First-principles data

low-density a-InGaZnO4 (ρ = 5.53 g/cm³), H atom (neighbours Zn at 1.65 Å (which has 3 O), Zn at 1.72 Å (3 O); nearest O at 2.73 and 2.78 Å) at interstitial H (charge -1; as H on metal; nearest metals Zn at 1.7 Å, Zn at 1.7 Å, Ga at 3.3 Å, Zn at 3.5 Å and In at 3.7 Å) by DFT (r2SCAN) (remark: such values missed their lab check, which had only other elements; a learned potential made the glass; usually not the lowest form at this charge) => C_Q(²H) 0.057 MHz, quadrupole asymmetry parameter η 0.46